First-principles data

HSE06 predicts that the (010) surface plane of Cd₂ZnWO₆ (space group No. 14) (slab thickness = 8.2 Å) has an ionization potential of 7.00 eV.
PBEsol gives the (110) surface plane of Ca₂Ge₃O₈ (space group No. 12) (slab thickness = 10.3 Å) an ionization potential of 6.43 eV.
r2SCAN gives GdSbO₄ (space group No. 13) a mean atomic volume of 12.9 A^3/atom.
r2SCAN gives the (001) surface plane of Sr₂Rh₃Sb₄ (space group No. 69) (slab thickness = 19.9 Å) a DOS within ~0.2 eV of E_F of 0.527 states/eV per atom.
PBEsol gives Co substituting for Os in GdOs2Si2 (space group I4/mmm) (1 in 10) a lattice constant a of 4.105 Å, a lattice constant c of 9.709 Å, a mean distance between the dopant and its 4 nearest neighbours of 2.313 Å and a relative change in volume per atom of -1.152 %.
WC gives Ca8Bi5S (space group I-4) a DOS within ~0.4 eV of E_F of 0.411 states/eV per atom.
r2SCAN gives a neutral Zn vacancy in SrCaNiZn (space group R3m) (28-atom cell) a mean radial displacement of the defect's first coordination shell (positive outward) of 0.132 Å and a largest displacement magnitude among host-lattice atoms of 0.145 Å.
PBEsol gives the neutral rhodium self-interstitial in La₆RhSb₂ (space group No. 157) (supercell of 27 atoms) a DOS within ~0.4 eV of E_F of 1.019 states/eV per atom.